Computed values

AlTa₂O₆ (P2₁/c, no. 14), temperature: 300 / r²SCAN / lattice thermal conductivity along the most conductive direction at 300 K (r2SCAN): 8.93 W/m·K / mean κ_lat at 300 K with no phonon–isotope scattering (r2SCAN phonon BTE): 8.70 W/m·K / r2SCAN BTE 4ph share of heat-carrying phonon scattering at T = 300 K: 4.8 % / r2SCAN BTE mean free path Λ_50 at 50% thermal conductivity accumulation at 300 K: 51.0 nm / r2SCAN phonon thermal conductivity in the a direction at 300 K from Boltzmann transport theory: 8.51 W/m·K / lattice contribution to the thermal conductivity along b at 300 K (Boltzmann transport, r2SCAN meta-GGA): 8.93 W/m·K
pyroxene-type BiGaO₃ / r²SCAN / lattice thermal conductivity along the most conductive direction at 300 K (r2SCAN): 4.01 W/m·K
Ca3Ga2N4 (C2/c) / r²SCAN / lattice thermal conductivity along the most conductive direction at 300 K (r2SCAN): 5.68 W/m·K
La₂Zr₂O₇ pyrochlore / r²SCAN / lattice thermal conductivity along the most conductive direction at 300 K (r2SCAN): 2.35 W/m·K
SrAl₂As₂O₇ (R32, no. 155) / r²SCAN / lattice thermal conductivity along the most conductive direction at 300 K (r2SCAN): 4.86 W/m·K
La₂Pd₂O₅ (P4₂/m, no. 84) / r²SCAN / lattice thermal conductivity along the most conductive direction at 300 K (r2SCAN): 10.37 W/m·K
Sr2Ti3O8 (Pmmn), temperature: 300 / r²SCAN / lattice thermal conductivity along the most conductive direction at 300 K (r2SCAN): 6.12 W/m·K / mean κ_lat at 300 K with no phonon–isotope scattering (r2SCAN phonon BTE): 4.52 W/m·K / r2SCAN BTE 4ph share of heat-carrying phonon scattering at T = 300 K: 7.7 % / r2SCAN BTE mean free path Λ_50 at 50% thermal conductivity accumulation at 300 K: 6.2 nm / r2SCAN phonon thermal conductivity in the a direction at 300 K from Boltzmann transport theory: 3.32 W/m·K / lattice contribution to the thermal conductivity along b at 300 K (Boltzmann transport, r2SCAN meta-GGA): 6.12 W/m·K
Sr₂CaAlO₄F (Fmmm, no. 69) / r²SCAN / lattice thermal conductivity along the most conductive direction at 300 K (r2SCAN): 2.42 W/m·K
Al₂WO₆ (P3̄1m, no. 162) / r²SCAN / lattice thermal conductivity along the most conductive direction at 300 K (r2SCAN): 25.78 W/m·K
brownmillerite Ca₂Al₂O₅ / r²SCAN / lattice thermal conductivity along the most conductive direction at 300 K (r2SCAN): 6.24 W/m·K
Sr₄Cu₂O₇ (P2₁/c, no. 14) / r²SCAN / lattice thermal conductivity along the most conductive direction at 300 K (r2SCAN): 4.61 W/m·K
Ca6SnO8 (Fm-3m) / r²SCAN / lattice thermal conductivity along the most conductive direction at 300 K (r2SCAN): 8.66 W/m·K